Calculated properties

formula, symmetry, system, theory, remark, surface energy [J/m²]
SrMn₂C₂, "I4/mmm, no. 139", "(100) face, 5.3 Å film", SevenNet-l3i5 (machine-learned potential), -, 1.57
CsY₂TlSe₄, "P6̄m2, no. 187", "(112̄0) face, 4.1 Å film", optPBE-vdW, doubtful: it includes the strain energy of another functional's geometry, 0.46